1. α-cristobalite SiO2(101) at a single-silanol coverage of 4.9 groups/nm², etch step (*O)SiF3 + PF5(g) → *OPF4 + SiF4(g) (PF5 breaking the last Si-O back bond; once the site has reacted with 2 HF), periodic slab with a lateral area of 1.63 nm²: HSE06-D3(BJ)//r2SCAN+rVV10 (remark: r2SCAN+rVV10 missed its lab check on barriers) barrier height ΔE‡ above the adsorbed pre-reaction complex 2.00 eV, E(TS) − E(separated reactants) 1.66 eV, transition-state energy relative to the adsorbed products 2.04 eV, overall reaction barrier, taken as the greatest climb from any state to a later one on the energy profile including desorption 2.00 eV